DFT results

an O vacancy with added H near the interface of amorphous HfO2 on amorphous InGaZn4O7, 1.0 Å into the amorphous HfO2 from interface 1 | hybrid DFT (HSE06) (remark: one site in one model; shallow levels aren't counted; the passivant doesn't stay bonded at the defect; includes a wider rearrangement of the stack; its depth differs with its charge) | equilibrium charge state over the entire bandgap of amorphous InGaZn4O7 3 e